Task: estimate the HSE06-D3(BJ)//r2SCAN+rVV10 result for a neutral B atom on Si's site in H-covered 4H-SiC(0001) (0.98 nm² cell) (remark: r2SCAN+rVV10 missed its lab check).
Answer: segregation energy from the fifth atomic layer to the top atomic layer (negative if favourable) -0.26 eV, ΔE_seg from the 5th to the 3rd atomic layer (negative favours segregation) 0.03 eV and segregation energy from the fifth atomic layer to the top atomic layer, with that site's H gone to the gas as ½ H2 (negative if favourable) -2.09 eV

Q: What does HSE06-D3(BJ)//r2SCAN+rVV10 give for a neutral Zn atom on Ga's site in clean GaAs (111)A substrate with the (2×2) surface structure (1.66 nm² supercell) (remark: r2SCAN+rVV10 missed its lab check; a carrier lies partly on the slab's underside; its electronic state is in doubt)?
A: The segregation energy from the fifth atomic layer to the top atomic layer (negative if favourable) is -0.31 eV and the ΔE_seg from the 5th to the 3rd atomic layer (negative favours segregation) is -0.11 eV.

Q: What does rev-vdW-DF2//r2SCAN+rVV10 give for a neutral P atom on C's site in 4H-SiC(000-1) with hydrogen surface termination (cell area 0.98 nm²) (remark: r2SCAN+rVV10 missed its lab check; a state is metallic, and so sensitive to the k-mesh)?
A: The segregation energy from the fifth atomic layer to the top atomic layer (negative if favourable) is -0.65 eV, the segregation energy from the fifth atomic layer to the third atomic layer (negative if favourable) is -0.19 eV and the segregation energy from the fifth atomic layer to the top atomic layer, with that site's H gone to the gas as ½ H2 (negative if favourable) is -2.49 eV.

Q: What does rev-vdW-DF2//r2SCAN+rVV10 give for a neutral Mg atom on Ga's site in adsorbate-free GaN(11-20) (1.14 nm² supercell) (remark: r2SCAN+rVV10 missed its lab check; may include the trapping of the dopant's carrier)?
A: The segregation energy from the fifth atomic layer to the top atomic layer (negative if favourable) is -0.49 eV, the segregation energy from the fifth atomic layer to the second atomic layer (negative if favourable) is 0.07 eV, the ΔE_seg from the 5th to the 3rd atomic layer (negative favours segregation) is -0.09 eV and the segregation energy from the fifth atomic layer to the fourth atomic layer (negative if favourable) is 0.04 eV.